{"compound": "Co₄La₂Ge₃As", "space_group": "Amm2", "method": "r2SCAN", "lowest ω_opt(Γ) (< 0 if imaginary) [cm^-1]": 95.33}
{"compound": "CsIO₃ (caesium iodate)", "space_group": "Pmn2₁", "method": "PBEsol", "lowest ω_opt(Γ) (< 0 if imaginary) [cm^-1]": 45.53}